the dissociation of adsorbed RuF5 into adsorbed RuF4 and F on Al-precovered Ru(0001) (13.8 Al atoms per nm²) (supercell area of 1.02 nm²) was studied in RPBE//rev-vdW-DF2 (remark: further bonds break past the saddle), where its TS energy vs. gas-phase reactant equals -5.30 eV and its change in transition-state energy from the clean surface, with both energies relative to the gas equals -2.74 eV.

Mo(C6H6)(CO)3* dissociation into Mo(CO)3* and C6H6* on Mo(110) with 9.1 preadsorbed NH per nm² (supercell area of 1.75 nm²) was studied in r2SCAN+rVV10//rev-vdW-DF2 (remark: the same calculation in rev-vdW-DF2 missed its lab check on clean surfaces' barriers; counts from the reactant's rearranged layer; the top may be too high, as its layer is in a higher form than the reactant's; only an estimate, as no saddle converged), where its TS energy vs. gas-phase reactant equals -2.00 eV.